{"formula": "α-cristobalite SiO2(101) with a single-silanol density of 4.9 nm⁻²", "case": "band of the O-H stretch of weakly hydrogen-bonded OH bonded to Si (4 modes per cell) at the reacting site before the step O-MoOCl3* + H2O → O-MoOCl2(OH)* + HCl (earlier: MoOCl4 binds at O-H and loses Cl as HCl), slab model with a cell area of 1.6 nm²", "xc": "PBEsol", "mean internuclear distance r of the bonds taking part in the stretch [Å]": 0.977}
{"formula": "β-Si3N4(0001) with 6.0 NH2/nm² and 6.0 NH/nm²", "case": "band of the Hf-N stretch of NH2 bonded to Hf and N (mixed with the symmetric Hf-N stretch of NH2 bonded to Hf and Si; one mode per cell) at the reacting site after the step N-HfCl3* + N2H4 → N-HfCl2(NHNH2)* + HCl (earlier: HfCl4 binds at N-H and loses Cl as HCl), slab model with a cell area of 1.5 nm²", "xc": "r2SCAN+rVV10", "remark": "the product may have lower forms", "mean internuclear distance r of the bonds taking part in the stretch [Å]": 2.295, "longitudinal Cartesian force constant between the bonded atoms [eV/Å²]": 5.2}